Simulation summary

Formula & Space group & Case & Method & Result \\
\hline
PtPdGeSi(100) slab & Pmn2_1 & d_slab = 5.4 Å & r2SCAN & work function Φ 4.7 eV \\
LiCu3 & Fmmm & under -0.5% of biaxial strain in the (110) plane & PBE & lattice parameter along the a axis 5.127 Å; b lattice parameter 5.135 Å; c 7.309 Å \\
Li2LuBiS4(010) slab & C2/m & d_slab = 7.7 Å & PBEsol & EA 3.1 eV \\
ZrTe2 & P-3m1 & Bi substituting for Te, under -0.75% of biaxial strain in the (0001) plane, 1 in 18 & PBE+D3(BJ) & lattice parameter along the a axis 3.846 Å; c 6.575 Å; avg. dopant–NN distance (3 neighbors) 3.015 Å; volumetric strain based on volume per atom 0.136 % \\
ordered Ga0.8Al0.2P(100) slab & I-4m2 & d_slab = 7.8 Å & MACE-MPA-0+D3(BJ) (machine-learned potential) & surface energy 1.0 J/m^2 \\
Ga2InP2As & Cm & neutral missing P atom (V(P)), 30-site supercell & PBEsol & average outward displacement of the defect's nearest neighbors -0.175 Å; largest displacement magnitude among host-lattice atoms 0.952 Å \\
TiSn3S8 & R-3m & neutral missing Sn atom (V(Sn)), vs. pure elements, 24 atoms/cell & PBE & E_form 1.8 eV \\
Pt5InP & P4/mmm & Ag-for-In substitution (Ag(In)), sublattice concentration 1/4 & PET-OMat-S (machine-learned potential) & energy of substitution 1.6 eV \\